SOGGA predicts that the neutral Co vacancy (next to 9 Co and 3 Ni) in Co4Ni3 (P6_3/m, #176) (28-atom cell, Ni-rich) (remark: doubtful: it includes the strain energy of another functional's geometry) has a formation enthalpy of 2.26 eV.
EAM (force field) predicts that TaNi5 (C2/m, #12) (remark: without LO-TO splitting) has a highest-frequency Γ mode without LO–TO splitting of 300 cm-1.
r2SCAN+D3(BJ) predicts that a sheet of Ga2SeS (R3m) (4 layers) (remark: doubtful) has an EA of 3.57 eV.
r2SCAN predicts that CsMg4Bi3 (P4/mmm, #123) has a cell length a of 4.823 Å and a cell length c of 11.68 Å.
rev-vdW-DF2 gives a 2D sheet of VCl3 (R-3, #148) (1 layer) a formation energy from the elements of -1.36 eV/atom.
r2SCAN+SOC gives Ca2Mg3La (P4/mmm, #123) an average volume per atom of 31.5 Å3/atom.
r2SCAN predicts that neutral Sc on the Si site (next to 6 Sc and 3 Zr) in ScZrSi (P-62m, #189) (27-atom cell) has a density of electronic states g(E) within roughly 0.4 eV on either side of the Fermi level of 0.908 states/eV per atom.
PBEsol predicts that a (110)-oriented TiPdNiSn surface (F-43m, #216) (11.0 Å film) has a calculated bandgap of 0.00 eV.
HSE06 gives Mg12S10TeSe (C2, #5) a calculated bandgap of 3.58 eV.
PBEsol gives a (001)-oriented Mg2Ir3Zn6 surface (C2/m, #12) (9.5 Å film) a vacuum work function of 4.03 eV.
r2SCAN predicts that the neutral La vacancy in LaNbO4 (P2/c, #13) (24-atom cell, from the pure elements) (remark: doubtful: it includes the strain energy of another functional's geometry) has a formation enthalpy of 14.81 eV.
r2SCAN gives Si2S3O (C2, #5) a formation energy from the elements of -1.26 eV/atom.
vdW-DF-cx predicts that Sn substituting for Sb in CaZnSbH (R3m) (12.5% Sn) (remark: doubtful) has a cell spin magnetic moment of 0.287 μ_B and a largest on-site spin moment of 0.073 μ_B.
LDA gives S substituting for Br in Cs2TaBrI5 (I4mm) (1 in 4) (remark: doubtful: it includes the strain energy of another functional's geometry) a substitution energy E_sub of 0.15 eV.
HLE17 predicts that pyrope (Mg3Al2Si3O12) has a calculated largest energy gap near the Fermi level of 6.123 eV and a calculated ε(lowest unoccupied) − ε(highest occupied) of 6.123 eV. As measured, it has a band gap of 8.7 eV (pyrope, 300 K, normal-incidence specular reflectance).
r2SCAN predicts that Mn2AlZn (P4/mmm, #123) has a magnetization M of 1.52 μB per atom.
PBEsol gives Nb substituting for Sn in SnSb2Te4 (R-3m) (1 in 4) (remark: doubtful: the run may have ended in a false, metastable or unconverged electronic or spin state) a cell spin magnetic moment of 0.000 μ_B and a largest on-site spin moment of 0.000 μ_B.
HSE06 gives the (110) surface of ThIrBi (F-43m) (9.6 Å film) a calculated direct band gap of 0.450 eV.
PBEsol predicts that a (110) film of BaCaZn (about 11 Å thick, with Eu for the outermost Ba) has a vacuum work function of 2.92 eV.
BEEF-vdW predicts that Ni2AuIn2 (P4/mbm, #127) has a density of electronic states g(E) within roughly 0.2 eV on either side of the Fermi level of 0.510 states/eV per atom.
HSE06 gives Cu substituting for Pd (site 2 of 4) in Pd9AgSn2 (P4/mmm, #123) (1 in 18) a substitution energy E_sub of 0.14 eV.
r2SCAN gives In substituting for Sn in KSn2I5 (Fmmm, #69) (1 in 8) a substitution energy E_sub of 0.39 eV.
r2SCAN predicts that a (001)-oriented orthorhombic Cu3Ge surface (4.5 Å film) (remark: doubtful) has a density of electronic states g(E) within roughly 0.2 eV on either side of the Fermi level of 0.315 states/eV per atom.
rev-vdW-DF2 predicts that a 2D sheet of WSTe has a calculated largest energy gap near the Fermi level of 1.196 eV and a calculated ε(lowest unoccupied) − ε(highest occupied) of 1.196 eV.
PBEsol predicts that the neutral Te vacancy (site 1 of 4) in Ge3STe2 (P1, #1) (48-atom cell) has an average outward displacement of the defect's nearest neighbors of -0.670 Å and a greatest distance moved by any host atom of 3.252 Å.
r2SCAN gives Pt substituting for Rh in RhZn7 (Fm-3m) (1 in 4) a substitution energy E_sub of -0.06 eV.
MACE-MPA-0 (machine-learned potential) gives Mg2Cd6TeSSe6 (P1, #1) a shear modulus (VRH average) of 14.30 GPa, a Hill-averaged Young's modulus of 38.36 GPa, a highest phonon frequency at q = 0 for the cell used in the calculation of 269.0 cm-1, a ΔH_mix relative to MgCd3SSe3 (Cm) and MgCd3TeSe3 (Cm) of 1.802 meV per atom, a ν (Hill average) of 0.341 and an aggregate compressional wave velocity V_P of 3.544 km/s.
LDA gives a (010)-oriented Ti2PtAl3 surface (Cmmm, #65) (12.0 Å film) (remark: doubtful: it includes the strain energy of another functional's geometry) a surface energy σ of 2.11 J/m².
HISS gives TaNbMo2C4 (Cm, #8) (remark: doubtful: it includes the strain energy of another functional's geometry) a ΔH_mix relative to Ta3NbC4 (Fmm2) and NbMo3C4 (Fmm2) of 5.276 meV per atom.
r2SCAN gives Hf2C (R-3m, #166) a formation energy from the elements of -0.80 eV/atom.
r2SCAN+rVV10 predicts that the neutral Co vacancy (site 1 of 2) in MgCo (Fd-3m, #227) (24-atom cell, Co-rich) (remark: doubtful: it includes the strain energy of another functional's geometry) has a formation enthalpy of 1.10 eV.
HSE03 predicts that a neutral Co vacancy (site 3 of 3) in WRhCo2 (Amm2) (32-atom cell) has a density of electronic states g(E) within roughly 0.4 eV on either side of the Fermi level of 0.449 states/eV per atom, a degree of spin polarisation around E_F of 9.21 %, a cell spin magnetic moment of 17.89 μ_B and a largest on-site spin moment of 1.786 μ_B.